Calculated properties

aqueous half-reaction [Ce(C5H7O2)(H2O)6]³⁺ + H2O + e⁻ ⇌ [Ce(C5H7O2)(H2O)7]²⁺, ligand, in any protonation state: acetylacetonate; ωB97M-V/SMD//B3LYP-D4 with no outer waters and a literature proton hydration energy (remark: this method missed its lab check; the method's mean absolute error on like measurements is 0.49 V); standard-state reduction potential referenced to SHE: 2.16 V
aqueous half-reaction [WOF<sub>4</sub>(H<sub>2</sub>O)] + e⁻ ⇌ [WOF<sub>4</sub>(H<sub>2</sub>O)]⁻; PBE0-D3(BJ)/SMD//B3LYP-D4 with no outer waters and a literature proton hydration energy (remark: the same calculation in ωB97M-V/SMD missed its lab check; the method's mean absolute error on like measurements is 0.38 V); standard-state reduction potential referenced to SHE: -0.11 V